[HSE] Hg5Zn2Se3Te4 (space group R3m), at the lattice parameters of Cd5Zn2Se3Te4: calculated electronic band gap = 0.00 eV
[DD-RSH-CAM] C5H10N2NiO8 (space group P-1), pressure: 2 GPa: magnetic moment = 0.08 μ_B/atom
[HSE] Cd2Hg4Se3S3 (space group P1): calculated electronic band gap = 0.65 eV
[SevenNet-l3i5 (machine-learned potential)] Li2CaMgCl6 (space group R3): formation enthalpy = -2.01 eV atom⁻¹